{"formula": "α-cristobalite SiO2(101) with OSi(CH3)3 and OH surface densities of 2.4 and 2.4 nm⁻², respectively", "case": "band of the antisymmetric deformation of CH3 bonded to Si (6 modes per cell) at the reacting site after the step O-H* + HfCl4 → O-HfCl3* + HCl, simulation cell of 1.6 nm²", "xc": "rev-vdW-DF2", "remark": "such values missed their lab check in r2SCAN+rVV10; one of several forms of this termination; the product may have lower forms", "intensity-weighted band centre (harmonic) [cm⁻¹]": 1404}